Calculated properties

1. trigonal Ti10Ge7 in P-31m, Ta_Ti (site 2 of 3), 1-in-20 replacement: HSE06 electronic DOS in a window of about ±0.4 eV centered on the Fermi energy 0.470 states/eV per atom
2. Rb2ZrCl4Br2 in I4/m, (101) surface, 17.9 Å film: GAM (remark: doubtful: it includes the strain energy of another functional's geometry) surface energy 0.07 J m-2
3. orthorhombic CrZrTaC3 in Imm2: MACE-MPA-0 (machine-learned potential) lowest Γ-point phonon frequency excluding acoustic modes (imaginary reported as negative) 70.66 cm-1
4. tetragonal Ta2Ru5Co in P4/mmm: r2SCAN+rVV10 electronic DOS in a window of about ±0.4 eV centered on the Fermi energy 1.065 states/eV per atom
5. rhombohedral Ti3AlC in R-3m, Ni_Al, 1-in-7 replacement: HSE06 energy of substitution 0.81 eV
6. tetragonal VPd2NiGe2 in P-4m2: HSE06 electronic DOS in a window of about ±0.2 eV centered on the Fermi energy 0.349 states/eV per atom, spin polarization around the Fermi energy -18.45 %, largest local spin magnetic moment μ_spin 2.248 Bohr magnetons
7. Ba3Fe2BiO9 in P-3m1, neutral Ba vacancy (site 1 of 2), 30-atom cell: HSE06 electronic DOS in a window of about ±0.4 eV centered on the Fermi energy 0.163 states/eV per atom, spin polarization around the Fermi energy -7.41 %, total spin magnetic moment of the cell 13.92 Bohr magnetons, largest local spin magnetic moment μ_spin 3.470 Bohr magnetons
8. Hf3Cu4Si2 in P-62m: PBEsol electronic DOS in a window of about ±0.4 eV centered on the Fermi energy 0.336 states/eV per atom
9. (001)-oriented cubic SrAuP surface in P213, 13.1 Å thick film: PBEsol valence band maximum below the vacuum level 3.70 eV
10. (010)-oriented orthorhombic AgInSe2 surface, 8.5 Å thick film: PBEsol valence band maximum below the vacuum level 5.52 eV
11. (100)-oriented tetragonal AgZnPO4 surface in I-4, 5.1 Å thick film: SCAN+rVV10 valence band maximum below the vacuum level 7.03 eV
12. tetragonal Mg12PdIn3 in P4/mmm: PET-OMat-S (machine-learned potential) E_f -0.14 eV atom⁻¹
13. Be3N2, (10-10) film, about 7 Å thick, with Mn for the outermost Be: HSE06 net magnetization 0.67 μ_B/atom
14. (111)-oriented cubic VRu3 surface in Pm-3m, 6.5 Å thick film: r2SCAN work function φ 4.83 eV
15. AuAg2Sn in I-4m2, Cu substituting for Au, 1 in 8: HSE06 energy of substitution 0.40 eV
16. orthorhombic Ba2Pt3CuGe4 in C222, Al_Pt (4-fold site), 1-in-9 replacement: r2SCAN+rVV10 electronic DOS in a window of about ±0.4 eV centered on the Fermi energy 0.451 states/eV per atom
17. hexagonal Ti4AlGeC2 in P-6m2, Sb_Ge, 1-in-4 replacement: PBEsol electronic DOS in a window of about ±0.4 eV centered on the Fermi energy 0.402 states/eV per atom
18. trigonal ordered ZnSe0.125Te0.875 in P3m1, V_Te^0 (site 2 of 7), vs. pure elements, 48 atoms/cell: HSE06 (remark: doubtful: it includes the strain energy of another functional's geometry) formation energy 3.32 eV
19. monoclinic ScNi9In2 in C2/m: HSE06 (remark: doubtful: the cell isn't fully relaxed) electronic DOS in a window of about ±0.4 eV centered on the Fermi energy 0.363 states/eV per atom, spin polarization around the Fermi energy -22.67 %, largest local spin magnetic moment μ_spin 0.845 Bohr magnetons
20. orthorhombic Bi2As2Se3O4 in Amm2: r2SCAN E_f -0.63 eV atom⁻¹
21. MnPdTe2 in R3m: r2SCAN+rVV10 electronic DOS in a window of about ±0.2 eV centered on the Fermi energy 0.441 states/eV per atom, ⟨v_F⟩ 4.927 10⁵ m/s, spin polarization around the Fermi energy 24.32 %, largest local spin magnetic moment μ_spin 4.102 Bohr magnetons
22. (100)-oriented alpha-Sr2VO4 surface, 7.6 Å thick film: HSE06 (remark: doubtful) work function φ 2.88 eV
23. tetragonal Fe4Co3 in I4/mmm: PBEsol+DMFT largest persistent d-electron local moment in the paramagnet 2.389 Bohr magnetons, instantaneous d-shell moment (maximum over sites) 2.665 Bohr magnetons
24. (110)-oriented tetragonal Sc2TiZn3 surface in P4/mmm, 4.6 Å thick film: GAM electronic DOS in a window of about ±0.2 eV centered on the Fermi energy 1.483 states/eV per atom